PW91 predicts that the (001) surface of KI (Fm-3m) (14.4 Å film) (remark: doubtful: it includes the strain energy of another functional's geometry) has a surface energy of 0.08 J/m². In the lab, it shows a surface energy of 0.139 J/m² ((001) face, extrapolated to 0 K, cleavage or contact angle).

LDA gives the (100) surface plane of CrSi4W (Cmmm, orthorhombic) (6.6 Å slab) (remark: doubtful) a surface energy of 2.41 J/m².

MEAM (force field) predicts that the (110) surface plane of NTi (5.9 Å slab) has a surface energy of 2.39 J/m².

PBEsol predicts that the (11-20) surface plane of Ag2PdSn (P3m1, trigonal) (9.2 Å slab) has a surface energy of 0.77 J/m².

MACE-MPA-0 (machine-learned potential) predicts that the (11-20) surface plane of NiSe2Zn (R-3m, rhombohedral) (3.6 Å slab) has a surface energy of 0.27 J/m².

LDA predicts that the (010) surface plane of ordered PtGe0.5Si0.5 (P2_1/m, monoclinic) (5.5 Å slab) (remark: doubtful: it includes the strain energy of another functional's geometry) has a surface energy of 1.56 J/m².

PET-OMat-S (machine-learned potential) gives the (010) surface plane of CoFe3NiPd (Amm2, orthorhombic) (7.3 Å slab) a surface energy of 2.15 J/m².

PBEsol gives the (10-10) surface of L11 NiCu (R-3m) (5.0 Å film) a surface energy of 2.31 J/m².

SevenNet-0 (machine-learned potential) gives the (110) surface plane of GeNa2O4Zn (C222_1, orthorhombic) (10.9 Å slab) a surface energy of 0.43 J/m².

PET-OMAD-S (machine-learned potential) predicts that the (11-20) surface plane of PbS2Sn (R-3m, rhombohedral) (8.4 Å slab) has a surface energy of 0.29 J/m².

PET-OMat-S+D3(BJ) (machine-learned potential) predicts that the (010) surface plane of Cd2Hg3S3Te3Zn (Cm, monoclinic) (19.5 Å slab) has a surface energy of 0.32 J/m².

PBE gives the (100) surface plane of PbS2 (I4/mcm, tetragonal) (9.1 Å slab) (remark: doubtful: it includes the strain energy of another functional's geometry) a surface energy of 0.36 J/m².

PBE gives the (11-20) surface plane of C2SiTi (P6_3mc, hexagonal) (4.8 Å slab) (remark: doubtful: it includes the strain energy of another functional's geometry) a surface energy of 2.02 J/m².

PBEsol gives the (11-20) surface plane of ordered Cd0.5Hg0.5S (P3m1, trigonal) (8.3 Å slab) a surface energy of 0.29 J/m².

PW91 gives the (0001) surface of ilmenite-type ZnTiO3 (R-3) (4.6 Å film) (remark: doubtful: it includes the strain energy of another functional's geometry) a surface energy of 0.59 J/m².

r²SCAN+D4 predicts that the (11-20) surface plane of ordered Cd0.4Zn0.6S0.6Te0.4 (R3m, rhombohedral) (4.2 Å slab) (remark: doubtful: it includes the strain energy of another functional's geometry) has a surface energy of 0.28 J/m².

r2SCAN gives the (110) surface plane of zincblende NNb (13.5 Å slab) a surface energy of 0.29 J/m².

LDA gives the (001) surface of NiB (Cmcm) (6.0 Å film) (remark: doubtful: it includes the strain energy of another functional's geometry) a surface energy of 3.02 J/m².

r2SCAN predicts that the (11-20) surface plane of AlIr (R-3m, rhombohedral) (8.4 Å slab) (remark: doubtful: it includes the strain energy of another functional's geometry) has a surface energy of 2.24 J/m².

PBEsol gives the (001) surface of orthorhombic TiNiSi (Pnma) (10.4 Å film) a surface energy of 2.93 J/m².

PET-OMat-S (machine-learned potential) gives the (100) surface plane of Rh3Te2 (Cmcm, orthorhombic) (5.5 Å slab) a surface energy of 0.81 J/m².

PBE gives the (100) surface of K4OI2 (I4/mmm) (13.4 Å film) a surface energy of 0.17 J/m².

PBE predicts that the (11-20) surface plane of ordered Sc0.5In0.5N (R-3m, rhombohedral) (9.9 Å slab) has a surface energy of 1.90 J/m².

r²SCAN+D4 gives the (110) surface plane of CsCl-type AuCs (Pm-3m, cubic) (15.5 Å slab) (remark: doubtful: it includes the strain energy of another functional's geometry) a surface energy of 0.22 J/m².

MACE-MPA-0 (machine-learned potential) predicts that the (010) surface plane of Ir2MoSi2Zr (Pmc2_1, orthorhombic) (14.5 Å slab) has a surface energy of 2.35 J/m².

PBE gives the (001) surface of MnP-type PdGe (Pnma) (9.5 Å film) a surface energy of 1.18 J/m².

PBE gives the (100) surface plane of δ-Ni3Sb (4.3 Å slab) a surface energy of 1.13 J/m².

r2SCAN gives the (11-20) surface plane of CNbTa (P3m1, trigonal) (6.2 Å slab) a surface energy of 3.54 J/m².

PBE gives the (100) surface plane of GeNiPd (P4/nmm, tetragonal) (7.2 Å slab) (remark: doubtful: it includes the strain energy of another functional's geometry) a surface energy of 1.58 J/m².

MACE-MPA-0 (machine-learned potential) gives the (11-20) surface plane of CHfNZr (R3m, rhombohedral) (6.5 Å slab) a surface energy of 2.79 J/m².

PBEsol gives the (0001) surface plane of corundum-type In2O3 (R-3c, rhombohedral) (9.7 Å slab) a surface energy of 1.20 J/m².

PBEsol gives the (0001) surface plane of beta-Ge3N4 (P6_3/m, hexagonal) (6.2 Å slab) a surface energy of 2.08 J/m².